DFT results

According to r2SCAN+rVV10, RuC (F-43m) has a shear modulus of 72.2 GPa and a Young's modulus of 200 GPa. According to r2SCAN, tetragonal Hf₃GeO₈ (I4̄2m, #121) has a hydrostatic piezoelectric coefficient of 0.0 pC/N, a largest piezoelectric shear coefficient of 165.2 pC/N and a largest coupling of a shear thickness vibration of 66.1 %. At the r2SCAN with independent particles and HSE06's gap level, monoclinic ordered Sr₀.₅Ca₀.₅O₂ (C2/m, #12) (gap: HSE06, wavelength: 589, thickness: 500) shows a spread of the onset of absorption between polarisations of 0.23 eV, an absorption coefficient at 589 nm of 0.00 per μm, a limiting solar efficiency of a film 500 nm thick of 0.0 %, an electronic permittivity by independent particles of 3.10 and a Abbe number of 51.0. At the r2SCAN level, tetragonal BaOs₂Ir₂B₄ (P4̄, #81) shows a calculated band gap of 0.00 eV. At the r2SCAN level, orthorhombic La₂Au₃In₅ (Cmc2₁, #36) shows a volume of 24.0 Å³/atom. According to r2SCAN, tetragonal inverse spinel Mg₂SnO₄ has a calculated band gap of 3.77 eV. At the r2SCAN level, orthorhombic AcRhO₃ (Pnma, #62) shows a calculated band gap of 0.69 eV. At the r2SCAN+rVV10 level, rhombohedral ordered BeSe₀.₈S₀.₂ (R3m, #160) shows a magnetic moment of 0.00 μB/atom. At the HSE06 level, orthorhombic VSO₄ (Cmcm, #63) shows a calculated band gap of 4.44 eV. According to Boltzmann equation in r2SCAN+U, tetragonal Ta₂VO₆ (P4₂/mnm, #136) (temperature: 300) has a mean width of the phonons, as a share of their frequency, at 300 K by the Boltzmann equation in r2SCAN+U of 2.00 % and a share of the lattice thermal conductivity that is tunnelling between modes at 300 K by the Boltzmann equation in r2SCAN+U of 5.00 %. According to r2SCAN, an orthorhombic Mg₂ReC₂(010) slab (Pnma, #62) has a work function of 4.19 eV. At the HSE06 level, NaMg5CdInO8 (Pm) shows a calculated least direct gap of 2.72 eV.